First-principles data

- monoclinic ZrSe2 (No. 14), Zr-site Nb, dopant: Nb, 6.25%: PBEsol (remark: doubtful: the moment doesn't fit the electron count, so bands are partly filled on this k-mesh) net magnetic moment of the simulation cell (spin only) 0.750 μ_B, largest atomic spin magnetic moment 0.385 μ_B
- trigonal SnGe2 (No. 164), neutral Sn-on-Ge antisite (next to 4 Ge), cell size N_atoms = 24: LDA N(E) within ~0.4 eV of EF 0.055 states/eV per atom
- trigonal HfTe2 (No. 164), freestanding sheet, 2L: PBE+D3(BJ) cleavage energy 0.5 J m-2
- rhombohedral K3NbSe4 (No. 161): PBE (remark: doubtful: it includes the strain energy of another functional's geometry) formation energy -1.1 eV per atom